Simulation summary

r2SCAN+rVV10 run on polar Pca2₁ Hf0.5Zr0.5O2 containing Ga on 6.25% of cation sites together with compensating O-site vacancies on 1.56% of O sites, (001)-oriented film at -1% biaxial strain, single Hf15Zr15Ga2O63 special quasirandom structure finished: volume/cation = 32.88 Å³, average polar distortion amplitude per anion, measured from the fluorite positions = 0.255 Å, σ∥ (mean in-plane stress, tensile positive) = -4.5 GPa
r2SCAN+rVV10 run on h-BN-like GaN with 25% Sc substitution on the cation sublattice, layers constrained to be planar, lattice-matched in plane to wurtzite (0001), biaxially strained by -2%, one SQS supercell (Ga36Sc12N48) finished: volume/cation = 22.83 Å³, c/a = 1.607, σ∥ (mean in-plane stress, tensile positive) = -29.4 GPa
r2SCAN+rVV10 run on Sc-substituted wurtzite GaN (20.8% cation-site substitution), fully relaxed, one Ga38Sc10N48 SQS, lowest unconstrained polarization switching pathway found for 48 f.u. finished: volume per cation site (TS) = 24.30 Å³, c/a ratio at the saddle point = 1.615, calculated band gap (at the transition state) = 2.45 eV
r2SCAN+rVV10 run on wurtzite GaN with Zn on 4.17% of the cation sites and O on 4.17% of the anion sites, fully relaxed, one Ga46Zn2N46O2 SQS, lowest unconstrained polarization switching pathway found for 48 f.u. finished: volume per cation site (TS) = 23.24 Å³, c/a ratio at the saddle point = 1.648, calculated band gap (at the transition state) = 2.01 eV